DFT results

Task: estimate the rev-vdW-DF2 result for CNH₂ adsorbed on the Si-terminated C54 TiSi₂(111) surface.
Answer: net Bader charge on the adsorbate -1.76 e, work function change on adsorption (one adsorbate per 1.36 nm²) -0.48 eV and highest harmonic wavenumber of the adsorbate 3391 cm-1

Task: estimate the r2SCAN+rVV10 result for atomic H adsorbed on bare diamond(100), with symmetric dimers (2×1) (coverage 0.99 per nm²).
Answer: net Bader charge on the adsorbate 0.04 e, vacuum level shift on adsorption -0.28 eV and magnitude of the adsorbate's Hirshfeld spin moment 0.01 μB

Q: What does r2SCAN+rVV10 give for GeCl₄ adsorbed on Ru(0001)-(2×2)-O with 0.25 ML O in hcp hollows (coverage 0.99 per nm², intact) (remark: at best metastable, as a reacted form is lower in r2SCAN+rVV10)?
A: The net Bader charge on the adsorbate is -0.02 e and the work function change on adsorption is -0.40 eV.

Q: What does rev-vdW-DF2 give for the CH₃N(CH)CH/Mo(110) adsorption system?
A: The net Bader charge on the adsorbate is -1.12 e, the work function change on adsorption (one adsorbate per 1.12 nm²) is -0.69 eV and the highest harmonic wavenumber of the adsorbate is 3047 cm-1.

Q: What does r2SCAN+rVV10 give for N₂ on 2×1-reconstructed Si₀.₅Ge₀.₅(100) with both atoms of each dimer capped by one Cl (coverage 0.82 per nm², intact) (remark: one random arrangement of the alloy)?
A: The net Bader charge on the adsorbate is 0.00 e and the vacuum level shift on adsorption is -0.01 eV.

Q: What does r2SCAN+rVV10 give for SiMe2Cl2 adsorbed on bare Ir(111) (coverage 0.98 per nm², intact) (remark: at best metastable, as a reacted form is lower in r2SCAN+rVV10)?
A: The net Bader charge on the adsorbate is 0.07 e and the work function change on adsorption is -0.62 eV.

Task: estimate the r2SCAN+rVV10 result for atomic N adsorbed on chlorinated rutile TiO2(110), with 2.6 terminal Cl and 2.6 bridging Cl per nm² (coverage 0.87 per nm²) (remark: at best metastable, as a reacted form is lower in r2SCAN+rVV10; a bond of the surface opens).
Answer: net Bader charge on the adsorbate -0.28 e, vacuum level shift on adsorption -0.09 eV and magnitude of the adsorbate's Hirshfeld spin moment 0.39 μB

Task: estimate the r2SCAN+rVV10 result for H₂O on α-quartz SiO₂(0001) with a surface F density of 9.7 nm⁻² (coverage 0.70 per nm², intact).
Answer: net Bader charge on the adsorbate 0.02 e and vacuum level shift on adsorption -0.42 eV

Task: estimate the rev-vdW-DF2 result for Rh(CH₂CHCH₂)₃ adsorbed on Rh(111) already carrying 3.2 CH₂CHCH₂ adsorbates per square nanometre (1.57 nm² cell).
Answer: net Bader charge on the adsorbate 0.00 e, work function change on adsorption -0.07 eV and highest harmonic wavenumber of the adsorbate 3126 cm-1

Task: estimate the r2SCAN+rVV10 result for Br(ads) on bare p(2×2) Si(100) with buckled Si–Si dimers (coverage 0.85 per nm²).
Answer: net Bader charge on the adsorbate -0.70 e, vacuum level shift on adsorption 0.09 eV and magnitude of the adsorbate's Hirshfeld spin moment 0.00 μB

Q: What does r2SCAN+rVV10 give for AlMe2(OiPr) adsorbed on fluorinated monoclinic ZrO2(-111), with 18.0 F per nm² (coverage 0.75 per nm², intact) (remark: the surface is metastable, as it has a lower form; a bond of the surface opens)?
A: The net Bader charge on the adsorbate is 0.26 e and the vacuum level shift on adsorption is -0.49 eV.

Task: estimate the rev-vdW-DF2 result for the CHCC/W(110) adsorption system.
Answer: net Bader charge on the adsorbate -1.92 e, work function change on adsorption (one adsorbate per 1.14 nm²) -0.14 eV and highest harmonic wavenumber of the adsorbate 2990 cm-1

Task: estimate the rev-vdW-DF2 result for O atom adsorbed on the Si-terminated NbSi₂(101̄2) surface (remark: the surface itself rearranges).
Answer: net Bader charge on the adsorbate -1.41 e, work function change on adsorption (one adsorbate per 1.53 nm²) -0.05 eV and highest harmonic wavenumber of the adsorbate 543 cm-1

Q: What does r2SCAN+rVV10 give for tricarbonyl(2,3-dimethylbutadiene)ruthenium adsorbed on bare RuAl(110) (coverage 1.00 per nm², intact) (remark: at best metastable, as a reacted form is lower in r2SCAN+rVV10)?
A: The net Bader charge on the adsorbate is -2.24 e and the work function change on adsorption is -0.59 eV.

Q: What does r2SCAN+rVV10 give for adsorbed SiF₄ on clean MgO(100) (coverage 0.71 per nm², intact)?
A: The net Bader charge on the adsorbate is -0.15 e and the vacuum level shift on adsorption is 0.54 eV.

Q: What does rev-vdW-DF2 give for adsorbed cyclo-C(CH₃)CH₂CH₂CH₂CH₂ on the (111) surface of platinum?
A: The net Bader charge on the adsorbate is 0.13 e, the work function change on adsorption (one adsorbate per 1.29 nm²) is -0.81 eV and the highest harmonic wavenumber of the adsorbate is 2994 cm-1.

Task: estimate the r2SCAN+rVV10 result for GeCl4 adsorbed on bare cubic TaN(100), distorted (coverage 0.65 per nm², intact) (remark: partly dissociated, with a bond stretched by over 18%; the thin slab distorts; the surface is metastable, as it has a lower form; at best metastable, as a reacted form is lower in r2SCAN+rVV10).
Answer: net Bader charge on the adsorbate -1.44 e and work function change on adsorption 0.85 eV

Task: estimate the r2SCAN+rVV10 result for iPrOH adsorbed on fluorinated β-Ga2O3(010), with 2.9 terminal F and 8.7 bridging F per nm² (coverage 0.73 per nm², intact) (remark: the surface is metastable, as it has a lower form; a bond of the surface opens).
Answer: net Bader charge on the adsorbate 0.15 e and vacuum level shift on adsorption -0.79 eV

Task: estimate the r2SCAN+rVV10 result for InCl₃ adsorbed on OH-terminated amorphous HfO₂ (6.7 OH nm⁻²) (coverage 0.84 per nm², intact) (remark: one small patch, and a learned potential made the glass).
Answer: net Bader charge on the adsorbate -0.12 e and vacuum level shift on adsorption 0.92 eV

Q: What does rev-vdW-DF2 give for the CH₂N/Ni(111) adsorption system?
A: The net Bader charge on the adsorbate is -0.55 e, the work function change on adsorption (one adsorbate per 0.85 nm²) is -0.48 eV and the highest harmonic wavenumber of the adsorbate is 3072 cm-1.

Task: estimate the r2SCAN+rVV10 result for SiH2(NMe2)2 adsorbed on bare TiN(100) (coverage 0.86 per nm², intact).
Answer: net Bader charge on the adsorbate 0.10 e and work function change on adsorption -0.36 eV

Task: estimate the r2SCAN+rVV10 result for SnCl4 adsorbed on amorphous Al2O3 with 7.2 OH per nm² (coverage 0.90 per nm², intact) (remark: one small patch, and a learned potential made the glass; the surface is metastable, as it has a lower form).
Answer: net Bader charge on the adsorbate -0.16 e and vacuum level shift on adsorption 1.05 eV

Task: estimate the rev-vdW-DF2 result for Pt(CO)₂ on the silicon-terminated PtSi(011) surface, Miller index referred to axes b < a < c.
Answer: net Bader charge on the adsorbate -0.44 e, work function change on adsorption (one adsorbate per 1.58 nm²) -0.02 eV and highest harmonic wavenumber of the adsorbate 2025 cm-1

Q: What does rev-vdW-DF2 give for SiHCl adsorbed on Si-terminated ZrSi2(021) (axes c < a < b) (remark: some starts fell apart, so it may be short-lived)?
A: The net Bader charge on the adsorbate is -0.11 e, the work function change on adsorption (one adsorbate per 0.92 nm²) is 0.06 eV and the highest harmonic wavenumber of the adsorbate is 2099 cm-1.